crystal  symmetry  case  functional  remark  axial ⁹³Nb hyperfine coupling b (A∥ = a + 2b) [MHz]
monoclinic ZrO<sub>2</sub>  No. 14  pair made of a niobium-on-zirconium substitution and hydrogen at an interstitial site, charge -1, spin 1/2, about C1 symmetry, nucleus: Nb with 1 H at 1.77 Å and 7 O at 2.08 to 2.34 Å, part of the defect and with the most spin  DD-PBE0 on HSE06 geometries  transition-metal guests' couplings missed their lab check; the orbital term is left out, and may be large  -97.3